First-principles data

We ran r2SCAN ΔSCF on r2SCAN+rVV10 geometries on an N atom (in C8H25HfN4; bonded to H, 2 C and Hf; donating an H bond to O) of reacted Hf(NMe2)4 (turned into C8H25HfN4 (with H from the slab, on In and O)) on hydroxylated bixbyite In2O3(111), with 3.4 bridging OH per nm² (coverage 0.56 per nm²) (remark: its lab check passed, but had no case like this; other products may be lower) and found that its N 1s binding energy (referenced to the vacuum level of the adsorbate-free surface, calibrated to one measured line) is 403.49 eV.
We ran TASK on r2SCAN+rVV10 geometries on a shorted capacitor of polar (Pca21) Hf0.5Zr0.5O2 (111) between Pt(111) electrodes (6 cation planes thick, ordered alloy, fcc Pt strained to fit the film, abrupt single-domain model, polarization counted from cubic fluorite, with 1/2 N added for each outermost cation at its top interface, polarized away from the top interface) (remark: the same calculation in HSE06 missed its lab check; an electrode reconstructed) and found that its n-type Schottky barrier with polarisation pointing away from the interface is 3.37 eV, its electron Schottky barrier height with polarization pointing toward the interface is 2.87 eV, its hole Schottky barrier height with polarization pointing away from the interface is 1.91 eV and its hole barrier height for polarization directed toward the interface is 2.42 eV.
We ran HISS on Pt on Mg's site in MgO (Fm-3m) (net spin 0 μB at charge +2 and 1 μB at charge +1) (remark: such values missed their lab check) and found that its vertical photoluminescence energy for electron capture at charge +2 is 2.60 eV, its vertical electron photoionization energy of the defect in charge state +1 is 6.41 eV, its vertical emission energy for radiative capture of a hole by the defect in charge state +1 is 1.40 eV and its vertical optical ionization energy, hole to the valence band, initial charge state +2 is 5.21 eV.
When gaseous LaCl2(NiPr2) (name: dichloro(diisopropylamido)lanthanum) is calculated with G0W0@ωB97X-D3(BJ)//ωB97X-D3(BJ) (remark: not checked against measurements), the IE of occupied level 1, numbered from the top with degenerate levels merged is 8.1 eV, the IE of occupied level 2, numbered from the top with degenerate levels merged is 10.0 eV, the IE of occupied level 3, numbered from the top with degenerate levels merged is 10.7 eV, the IE of occupied level 4, numbered from the top with degenerate levels merged is 10.9 eV, the IE of occupied level 5, numbered from the top with degenerate levels merged is 11.1 eV and the IE of occupied level 6, numbered from the top with degenerate levels merged is 11.5 eV.
We ran HSE06 (partly with r2SCAN force constants) + T-matrix and Boltzmann transport on the Pd_Ga defect in monoclinic gallium sesquioxide (direction-averaged, octahedral Ga position, defect charge +1, N_defect = 1 x 10^20 cm^-3, carrier scattering of phonons omitted) (remark: the same calculation in r2SCAN missed its lab check on dopants that give free carriers; the defect's scattering is probably a little low) and found that its κ_ph at T = 200 K is 25.2 W/mK, its κ_ph at T = 400 K is 11.2 W/mK and its κ_ph at T = 600 K is 7.36 W/mK.
We ran DD-r2SCAN on the V_C-F_C complex in 4H-carborundum (both on k sites of C, spin moment 1 μB in charge state +2 and 0 μB in charge state +1, metastable in charge state +1) (remark: from an extrapolated curve; such barriers missed their lab check, and real ones can be far lower) and found that its classical thermal barrier for electron capture from the 1D configuration-coordinate model, starting charge state +2 is 1.05 eV.
When a Si dangling bond back-bonded to three C atoms near the interface of SiO2 on the polar (0001) and (000-1) faces of 4H-SiC (0.8 Å into the 4H-SiC from interface 1, the Si face, (0001), of 4H-SiC against SiO2, total charge 0, reaction: Si-H → bare Si + H on a nearby anion) is calculated with HSE06 hybrid DFT (remark: one path at one site in one model; this method missed its lab check), the forward reaction barrier is 3.03 eV, the activation energy for the reverse reaction, E_a,r is 0.06 eV and the reaction energy is 2.97 eV.
When the reaction of Ir(hfac)(CO)2 with AlCl3 in the gas phase to give IrCl(CO)2 and Al(hfac)Cl2 (hfac: hexafluoroacetylacetonate) is calculated with ωB97X-D3(BJ), the length of the first reactant's iridium–oxygen bond undergoing reaction is 2.05 angstrom, the Ir–O Mayer bond order in the first reactant (reacting bond) is 0.88, the Ir partial charge in the first reactant (Hirshfeld scheme) is 0.10 e, the length of the reacting Al–Cl bond in the second reactant is 2.07 angstrom, the Mayer's bond order for the reacting aluminum-chlorine bond in the second-listed reactant is 1.27 and the q(Al) (Hirshfeld, second reactant) is 0.54 e.
When Zn on Ga's site next to interstitial F in wurtzite GaN (P63mc) (charge -1, spin 1/2, about Cs symmetry, nucleus: N with 3 Ga at 1.89 to 1.94 Å, with the most spin) is calculated with HSE06 hybrid DFT, the net p-electron spin within the atom's projector augmented-wave sphere is 0.540 electrons.
When the reaction Co(tmeda)Cl2* + Si(CH3)3* → Co(tmeda)Cl* + SiCl(CH3)3* on Co(0001) (tmeda: tetramethylethylenediamine) is calculated with rev-vdW-DF2 (remark: this method puts whole depositions too far uphill; a bond is so stretched that an adsorbate may be little more than its pieces; a pose with a barely broken bond is lower), the ΔE_rxn (species adsorbed separately) is 0.73 eV.
When P42/nmc tetragonal HfO2, Lu on 6.25% of cation sites, compensating O vacancies on 1.56% of O sites (in-plane lattice fixed to the polar phase's (111) plane at 0% biaxial strain, most stable orientation of this phase, one Hf30Lu2O63 special quasirandom structure) is calculated with r2SCAN meta-GGA (remark: the same calculation in r2SCAN+rVV10 missed its lab check), the ΔE relative to the polar Pca2_1 film is 47.5 meV per formula unit.
We ran rev-vdW-DF2 on solid Hf(C11H19O2)4 (C11H19O2 has SMILES CC(C)C(=O)C=C([O-])CC(C)(C)C) (molecular crystal, space group C2/c, Z = 2 in the primitive cell) (remark: this method missed its lab check on differences between like compounds; melting and decomposition are ignored; this method overstates metal-organics' vapor pressures, on average over tenfold; a very soft mode may overstate the entropy and pressure; this functional's sublimation energies depend on the pseudopotentials) and found that its log10 vapour pressure (Pa) at 25 °C is -13.3, its log10 vapour pressure (Pa) at 200 °C is -0.3 and its log10 vapour pressure (Pa) at 250 °C is 1.7.
When gaseous VCl3(NHtBu) (name: (tert-butylamido)trichlorovanadium) is calculated with PBE0-D3(BJ)//ωB97X-D3(BJ) (remark: not checked against measurements; the double hybrid and the other functionals disagree; the ion is at best metastable), the adiabatic ionization energy is 8.36 eV.
When the reaction CH3CH2I* → CH2CH2I* + H* on Ru(0001) precovered with 9.8 O per nm² (1.02 nm² cell) is calculated with optB88-vdW//rev-vdW-DF2 (remark: the same calculation in rev-vdW-DF2 missed its lab check on clean surfaces' barriers; the barrier may be too high, as the path starts above the reactants' lowest state; any barrier to entering the layer is left out), the transition-state energy relative to the gas-phase reactant is 0.07 eV.
When an O atom (bonded to 2 Ga and 1 Zn; 3.88 Å from the defect) at interstitial H (charge -1; as a hydroxyl; nearest metals Zn at 2.4 Å, Zn at 2.5 Å, Zn at 2.5 Å, Ga at 2.5 Å and Zn at 2.9 Å) in amorphous 1:1:2 indium-gallium-zinc oxide is calculated with LAK on r2SCAN geometries (remark: such values missed their lab check; a learned potential made the glass; it may ionize in a larger cell; metals trap two of the electrons, and in HSE06 such forms are almost never as stable as charge +1), the C_Q (e²qQ/h) of ¹⁷O is 4.97 MHz.
When the NbCl5·CH3C(O)OH adduct preceding gas-phase protolysis to Nb(CH3C(O)O)Cl4 and HCl (singlet state) is calculated with r2SCAN-D4//ωB97X-D3(BJ) (remark: not checked against measurements), the ΔH(298 K) relative to separated reactants is -88.9 kJ/mol.